Sr4SnS5 (space group I4); r2SCAN+SOC; hole-band spin splitting 2 meV; energy separation of the spin-split conduction bands 0.00 meV
In2TeSe (space group P-6m2, hexagonal); r2SCAN+SOC; hole-band spin splitting 0.00 meV; energy separation of the spin-split conduction bands 0.00 meV
Li2(NH3BH3)(BH4)2 (space group Pnma, orthorhombic); r2SCAN+SOC; hole-band spin splitting 0.00 meV; valence-band spin-splitting coefficient α 0.00 eV Å; energy separation of the spin-split conduction bands 0.00 meV; conduction-band spin-splitting coefficient α 0.00 eV Å
C15H18N2O (space group P-1); r2SCAN+SOC; hole-band spin splitting 0.00 meV; valence-band spin-splitting coefficient α 0.00 eV Å; energy separation of the spin-split conduction bands 0.00 meV; conduction-band spin-splitting coefficient α 0.00 eV Å